Calculated properties

Calculations on a free-standing (-101) slab of monoclinic (P21/c) HfO2 with 8 cation layers (surface loading of 4 H2O for every 35 Å² of each face) with PBEsol on r²SCAN+rVV10 geometries (remark: not checked against measurements) yield a ΔE vs. bulk m-phase (P21/c) and free H2O at 0 K of -182.4 meV per cation. Calculations on an O atom (bonded to 1 Ti at 1.87 Å and 2 Hf at 2.18 to 2.20 Å; 2.8 Å from the defect's centre; 2.1 Å into the amorphous HfO2 from the electrode's outer plane) at Cl on N's site (in the electrode's outer plane) in a stack of amorphous HfO2 between TiN(001) electrodes with 5.2 more O per nm² with PBEsol ΔSCF on r²SCAN geometries (remark: atoms' shifts narrowly missed their lab check; one small model of the interface; the stack has a lower, rebuilt form; includes a wider rearrangement of the stack; atoms move off their sites; the oxide's binding energies are probably too high) yield an O 1s XPS peak position in binding energy (E_F = 0, calibrated to one measured peak) of 530.31 eV.